β-silicon nitride, O-H pair (O_{i}–H_{i}), net magnetization 1 μB (q = -2), 0 μB (q = -3), metastable geometry for q = -3 by HISS (remark: one charge is never the lowest (negative U); the pair isn't bound at some charges; such values missed their lab check) -> E_abs for electron photoemission to the conduction band from q = -3 (vertical) 2.40 eV, vertical emission energy for radiative capture of a hole by the defect in charge state -3 4.22 eV
m-hafnium oxide, Ca incorporated on the Hf sublattice (Ca_{Hf}), net magnetization 0 μB (q = 0), 1 μB (q = -1), metastable geometry for q = -1 by DD-r2SCAN (remark: one charge is never the lowest (negative U); the host also self-traps holes; such values missed their lab check) -> E_opt (vertical), hole photoionization to the valence band from charge 0 6.24 eV
β-gallium oxide [C2/m, no. 12], Cr incorporated on the Ga sublattice (Cr_{Ga}), Ga site surrounded by 6 O atoms averaging 2.00 Å away, m_tot(q = +2) = 1 μB, m_tot(q = +1) = 2 μB, q = +2 not in its ground-state configuration by DD-r2SCAN (remark: may be a broken-symmetry spin state; the host also self-traps holes; such values missed their lab check) -> E_opt (vertical), hole photoionization to the valence band from charge +2 2.33 eV
low quartz (silica), vacancy-S pair (V_{O}–S_{O}), net magnetization 1 μB (q = -1), 0 μB (q = -2), metastable geometry for q = -1 by HSE06 (remark: the same atoms are lower as another defect; it has rearranged away from the named sites; such energies were too low in their lab check) -> E_abs for electron photoemission to the conduction band from q = -2 (vertical) 3.90 eV, vertical emission energy for radiative capture of a hole by the defect in charge state -2 3.92 eV